Q: What does DFT (r2SCAN) give for kappa-Ga2O3 (space group Pna21)?
A: The total magnetic moment per atom is 0.00 μB/atom.

Q: What does r2SCAN+rVV10 give for rhombohedral Th₂PPo (space group R3̄m, #166)?
A: The total magnetic moment per atom is 0.00 μB/atom.

Q: What does DFT (r2SCAN) give for SrGaSbO (space group P3m1)?
A: The total magnetic moment per atom is 0.00 μB/atom.

Task: estimate the DFT-PBEsol result for tetragonal AcLi₂RbF₆ (space group P4/mmm, #123).
Answer: total magnetic moment per atom 0.00 μB/atom

Q: What does DFT (r2SCAN) give for Tl2HfF6 (space group Fm-3m)?
A: The total magnetic moment per atom is 0.00 μB/atom.

Task: estimate the DFT (r2SCAN) result for Li2WO3(TeO3) (space group R3).
Answer: total magnetic moment per atom 0.00 μB/atom

Task: estimate the r2SCAN+rVV10 result for triclinic MoO₃·2H₂O (space group P1, #1).
Answer: total magnetic moment per atom 0.00 μB/atom

Q: What does DFT (r2SCAN) give for tetragonal AlBePd₂ (space group P4/mmm, #123)?
A: The total magnetic moment per atom is 0.00 μB/atom.

Task: estimate the r2SCAN+rVV10 result for AuCl (space group I41/amd).
Answer: total magnetic moment per atom 0.00 μB/atom

Q: What does DFT (r2SCAN) give for orthorhombic Sn₃CuNb₁₁Ti (space group Pmm2, #25)?
A: The total magnetic moment per atom is 0.00 μB/atom.

Q: What does r2SCAN+rVV10 give for tetragonal Na₂KBP₂ (space group P4₂/mnm, #136)?
A: The total magnetic moment per atom is 0.00 μB/atom.

Task: estimate the DFT-PBEsol result for tetragonal Pd₃Si (space group I4/mcm, #140).
Answer: total magnetic moment per atom 0.00 μB/atom

Q: What does DFT-PBEsol give for cubic InAuTi₆ (space group Pm3̄, #200)?
A: The total magnetic moment per atom is 0.00 μB/atom.

Q: What does DFT (r2SCAN) give for rhombohedral AuHg₂SbF₆ (space group R3̄, #148)?
A: The total magnetic moment per atom is 0.00 μB/atom.

Task: estimate the DFT-PBEsol result for hexagonal Nb₂TaC₃ (space group P6₃/mmc, #194).
Answer: total magnetic moment per atom 0.00 μB/atom

Task: estimate the DFT (r2SCAN) result for monoclinic ZnHg₂MgS₄ (space group Pc, #7).
Answer: total magnetic moment per atom 0.00 μB/atom

Task: estimate the DFT (r2SCAN) result for hexagonal AlPt₂Tm (space group P6₃/mmc, #194) (remark: 4f moments left out).
Answer: total magnetic moment per atom 0.00 μB/atom

Task: estimate the DFT (r2SCAN) result for trigonal BeScAsSe (space group P3m1, #156).
Answer: total magnetic moment per atom 0.00 μB/atom

Task: estimate the DFT-PBEsol result for CoCuSi4 (space group P4/mmm).
Answer: total magnetic moment per atom 0.00 μB/atom

Task: estimate the DFT (r2SCAN) result for GaAlO3 (space group R-3).
Answer: total magnetic moment per atom 0.00 μB/atom

Q: What does DFT (r2SCAN) give for orthorhombic CuY (space group Cmcm, #63)?
A: The total magnetic moment per atom is 0.00 μB/atom.

Task: estimate the r2SCAN+rVV10 result for Lu2MgRh (space group Fm-3m).
Answer: total magnetic moment per atom 0.00 μB/atom

Q: What does DFT (r2SCAN) give for orthorhombic CsP₅ (space group Imm2, #44)?
A: The total magnetic moment per atom is 0.00 μB/atom.

Task: estimate the r2SCAN+rVV10 result for tetragonal Pd₂TeI₂ (space group I4₁/amd, #141).
Answer: total magnetic moment per atom 0.00 μB/atom